tetragonal TiZrNb2Si2 [I4mm, tetragonal] by MACE-MPA-0 (machine-learned potential) -> bulk elastic modulus 148 GPa
Sr2Al3GaS4Se4 [Pm] by PET-OMat-S (machine-learned potential) -> bulk elastic modulus 32 GPa
rhombohedral In6GaAs7 [R3m, rhombohedral] by PET-MAD-S 1.6 (machine-learned potential) -> bulk elastic modulus 56 GPa
monoclinic Co10SiGe [C2/m, monoclinic] by MACE-MPA-0 (machine-learned potential) -> bulk elastic modulus 198 GPa
rhombohedral NbSe2H [R3m, rhombohedral] by rev-vdW-DF2 -> bulk elastic modulus 52 GPa
NiGaP [F-43m] by MACE-MPA-0 (machine-learned potential) -> bulk elastic modulus 99 GPa
BaCaOTe [P63mc] by PBEsol -> bulk elastic modulus 40 GPa
orthorhombic Mn3CoB2 [Fmm2, orthorhombic] by PBEsol -> bulk elastic modulus 313 GPa
NbWTe4 [P2/m] by r2SCAN+rVV10 -> bulk elastic modulus 36 GPa
hexagonal Sc6Se5S [P-62m, hexagonal] by PBEsol -> bulk elastic modulus 93 GPa
monoclinic Nb3Si5As [C2, monoclinic] by PET-OMat-S (machine-learned potential) -> bulk elastic modulus 166 GPa
tetragonal Ga4As2BiP [I-4, tetragonal] by PET-OMAD-S (machine-learned potential) -> bulk elastic modulus 59 GPa